Simulation summary

With ωB97X-D3(BJ), we obtain for gaseous Al(NCO)3⁺ (doublet, cation of: tris(isocyanato)aluminium) a Hirshfeld charge on Al of 0.91 e, a least positive Hirshfeld charge on one isocyanato ligand of -0.14 e, a most positive Hirshfeld charge on one isocyanato ligand of 0.11 e, a net Hirshfeld spin population at the Al site of 0.01, a lowest Hirshfeld spin population on one isocyanato ligand of 0.01 and a highest Hirshfeld spin population on one isocyanato ligand of 0.49. Calculations on gaseous AlMe2(tBu)⁺ (doublet, cation of: (tert-butyl)dimethylaluminium) with ωB97X-D3(BJ) yield a Hirshfeld charge on Al of 0.67 e, a charge per CH3 ligand (Hirshfeld) of -0.07 e, a sum of Hirshfeld atomic charges over the CMe₃ group of 0.47 e, a net Hirshfeld spin population at the Al site of 0.13, a Hirshfeld spin population of each methyl group bound to the central atom of 0.03 and a Hirshfeld spin population on the tert-butyl ligand of 0.80. With ωB97X-D3(BJ), we obtain for gaseous Al(NCO)3⁻ (doublet, anion of: tris(isocyanato)aluminium) a Hirshfeld charge on Al of 0.38 e, a Hirshfeld charge on each isocyanato ligand of -0.46 e, a net Hirshfeld spin population at the Al site of 0.76 and a Hirshfeld spin population on each isocyanato ligand of 0.08. With ωB97X-D3(BJ), we obtain for gaseous Al(GeH3)Cl2⁻ (doublet, anion of: dichloro(germyl)aluminium) a Hirshfeld charge on Al of 0.05 e, a Hirshfeld charge on the germyl ligand of -0.34 e, a charge on each chlorine atom by Hirshfeld partitioning of -0.35 e, a net Hirshfeld spin population at the Al site of 0.71, a Hirshfeld spin population on the germyl ligand of 0.15 and a per-atom Cl Hirshfeld spin population of 0.07. With ωB97X-D3(BJ), we obtain for gaseous AlS⁺ (triplet, cation of: aluminium monosulfide) a Hirshfeld charge on Al of 0.87 e, a Hirshfeld charge on S of 0.13 e, a net Hirshfeld spin population at the Al site of 0.82 and a net Hirshfeld spin population at the S site of 1.18. With ωB97X-D3(BJ), we obtain for gaseous AlHMe⁺ (singlet, cation of: hydrido(methyl)aluminium) a Hirshfeld charge on Al of 1.01 e, a Hirshfeld charge of the lone H atom attached to the central Al atom of -0.05 e and a Hirshfeld charge of the methyl ligand of 0.04 e. With ωB97X-D3(BJ), we obtain for gaseous AlF2Br⁻ (doublet, anion of: bromodifluoroaluminium) a Hirshfeld charge on Al of 0.15 e, a charge on each fluorine atom by Hirshfeld partitioning of -0.38 e, a Hirshfeld charge on Br of -0.39 e, a net Hirshfeld spin population at the Al site of 0.81, a per-atom F Hirshfeld spin population of 0.05 and a net Hirshfeld spin population at the Br site of 0.10. Calculations on gaseous AlCl3(NMe3)⁻ (doublet, in loosely held pieces, anion of: trichloro(trimethylamine)aluminium) with ωB97X-D3(BJ) yield a Hirshfeld charge on Al of 0.39 e, a least positive Hirshfeld partial charge among the chlorine atoms of -0.35 e, a highest net charge on an individual chlorine atom from Hirshfeld population analysis of -0.32 e, a net Hirshfeld spin population at the Al site of 0.01 and a per-atom Cl Hirshfeld spin population of 0.00.